Simulation summary

r2SCAN ΔSCF on r2SCAN+rVV10 geometries gives a C atom (in C7H19HfN2O; bonded to 2 H, N and C; one of 2 alike) of the adsorbed product of the step O-Hf(NEtMe)3* + MeOH → O-Hf(NEtMe)2(OMe)* + HNEtMe (earlier: Hf(NEtMe)4 binds at O-H and loses NEtMe as HNEtMe) on α-cristobalite SiO2(101) with 4.9 single silanols per nm² (coverage 0.61 per nm²) (remark: not checked against measurements; the product may have lower forms) a C 1s core-level shift with respect to C bound to 2 H, N and C in gaseous TEMAH of -0.29 eV, an initial-state part of the C 1s shift (relative to C bonded to 2 H, N and C in gaseous Hf(NEtMe)4) of 0.31 eV and a final-state (screening) part of the C 1s shift (relative to C bonded to 2 H, N and C in gaseous Hf(NEtMe)4) of -0.60 eV.